DFT results

tetragonal Ti₂Pt₉In [#123], neutral missing Pt atom (site 2 of 4), 24-atom supercell by v2-sregTM -> density of states within about 0.4 eV of the Fermi level 0.412 states/eV per atom
orthorhombic MoRh₂ [#62], (001) surface, film thickness 16.4 Å by r2SCAN -> density of states within about 0.2 eV of the Fermi level 0.671 states/eV per atom